Calculated properties

tetragonal ordered Mg$_{0.5}$Cd$_{0.5}$Te (space group P4/mmm)
functional: r2SCAN
ΔE$_{f}$: -0.7 eV per atom